Calculations on FeHfMgSc (P4mm) with DFT-r2SCAN yield a magnetic moment per atom of 0.24 μ_B/atom. With DFT-r2SCAN, we obtain for ordered Fe<sub>2</sub>NiGe<sub>0.5</sub>Si<sub>0.5</sub> (P-4m2) a CIELAB lightness L* of 77, a CIELAB red-green coordinate a* of 3, a CIE b* of 3 and a colour coordinate C* (CIELAB) of 4.